Relaxed structures from a DFT study of these cases:
- the reaction Al* + F* + NH3(g) → Al(NH2)* + HF(g) at a top Al atom (originally bonded to 3 O and 3 F) on fluorinated α-Al2O3(0001), with 15.3 F per nm²
- the reaction Al(NH2)* + 2 F* → Al vacancy + AlF2(NH2)(g) at a top Al atom (originally bonded to 3 O and 3 F) on fluorinated α-Al2O3(0001), with 15.3 F per nm²
- the reaction Al* + 3 F* → Al vacancy + AlF3(g) at a top Al atom (originally bonded to 3 O and 3 F) on fluorinated α-Al2O3(0001), with 15.3 F per nm²
- the reaction Al* + 3 F* + NH3(g) → Al vacancy + AlF2(NH2)(g) + HF(g) at a top Al atom (originally bonded to 3 O and 3 F) on fluorinated α-Al2O3(0001), with 15.3 F per nm²
- a top Al atom (originally bonded to 3 O and 3 F) carrying 1 NH2 (the surface has 1 F fewer) on fluorinated α-Al2O3(0001), with 15.3 F per nm²

They can include metastable forms and reference structures, such as a clean host or a free molecule. Learned potentials proposed many of the starting structures, and made any amorphous part.

A slab (Al42F41H2NO42), relaxed in r2SCAN+rVV10 with the first 28 atoms held:
128
Lattice="12.5758 0 0 -6.2879 10.891 0 0 0 25" pbc="T T F"
F 10.91 0.639 6
F 1.387 1.123 6.001
F 3.873 1.349 6.001
F 6.419 2.195 6.001
F 9.472 2.679 6
F -0.618 2.905 6
F 1.928 3.751 6
F 4.981 4.235 6
F 7.466 4.461 6
F -2.563 5.307 6
F 0.489 5.791 6
F 2.975 6.017 6
F 5.521 6.863 6
F -4.002 7.347 6
F -1.516 7.573 6
F 1.03 8.419 6.001
F 4.082 8.903 6
F 6.568 9.129 6
F -3.462 9.975 6
F -0.409 10.459 6
F 2.077 10.684 6
Al 5.391 1.038 6.824
Al 0.899 2.593 6.824
Al 8.984 4.149 6.824
Al 4.492 5.705 6.824
Al 0.001 7.261 6.824
Al -4.491 8.817 6.824
Al 3.594 10.373 6.824
Al 2.693 0.518 7.154
Al 10.781 2.073 7.155
Al 6.29 3.63 7.152
Al 1.797 5.187 7.152
Al -2.695 6.742 7.151
Al 5.391 8.3 7.153
Al 0.9 9.855 7.152
O 4.281 0.078 8.064
O 6.78 0.558 8.066
O 9.606 0.924 8.066
O -0.211 1.633 8.074
O 2.285 2.111 8.067
O 5.113 2.48 8.066
O 7.874 3.187 8.067
O 10.371 3.667 8.066
O 0.621 4.036 8.066
O 3.38 4.742 8.066
O 5.879 5.222 8.066
O 8.705 5.591 8.063
O -1.108 6.301 8.062
O 1.389 6.78 8.065
O 4.215 7.146 8.065
O 6.974 7.855 8.064
O -3.103 8.335 8.062
O -0.275 8.704 8.064
O 2.483 9.412 8.065
O 4.982 9.892 8.069
O -4.771 10.261 8.071
Al 12.571 -0.001 8.905
Al 8.091 1.556 8.882
Al 3.592 3.109 8.877
Al -0.9 4.67 8.876
Al 7.188 6.223 8.877
Al 2.697 7.782 8.878
Al -1.796 9.334 8.875
Al 5.393 1.036 9.422
Al 0.89 2.592 9.425
Al 8.986 4.143 9.429
Al 4.491 5.703 9.423
Al 0.002 7.264 9.422
Al -4.493 8.819 9.423
Al 3.6 10.376 9.432
O 8.362 0.113 10.242
O 3.869 1.669 10.239
O 6.694 2.04 10.241
O 9.2 2.513 10.25
O 2.199 3.591 10.247
O 4.701 4.072 10.243
O 7.464 4.778 10.243
O -2.288 5.167 10.225
O 0.215 5.633 10.242
O 2.97 6.331 10.24
O 5.799 6.701 10.238
O 8.296 7.187 10.238
O -1.517 7.895 10.235
O 1.309 8.261 10.241
O 3.806 8.735 10.24
O 6.565 9.444 10.245
O -3.172 9.816 10.225
O -0.677 10.296 10.236
O 11.19 0.477 10.255
O 1.113 0.967 10.258
O -0.623 3.237 10.25
Al 2.704 0.504 11.147
Al 10.8 2.077 11.209
Al 6.285 3.63 11.162
Al 1.793 5.187 11.156
Al -2.698 6.754 11.153
Al 5.391 8.29 11.156
Al 0.903 9.854 11.159
Al 8.079 1.56 11.47
Al 3.591 3.109 11.47
Al -0.918 4.687 11.463
Al 7.189 6.219 11.472
Al 2.696 7.776 11.472
Al -1.787 9.337 11.468
Al -6.275 10.882 11.521
F 7.051 0.4 12.306
F 9.567 1.243 12.337
F 2.562 1.948 12.315
F 5.1 2.799 12.313
F 7.587 3.023 12.314
F -2.007 3.594 12.296
F 0.595 4.358 12.319
F 3.091 4.567 12.317
F 6.156 5.068 12.31
F 8.705 5.917 12.307
F -1.38 6.162 12.299
F 1.665 6.62 12.31
F 4.208 7.447 12.304
F 6.7 7.682 12.311
F -2.825 8.192 12.303
F -0.276 9.018 12.307
F 2.213 9.245 12.311
F 5.253 9.699 12.318
F -4.711 10.497 12.276
F -2.258 10.814 12.296
N -0.455 1.494 12.516
H 0.31 2.126 12.718
H 11.658 1.314 13.4
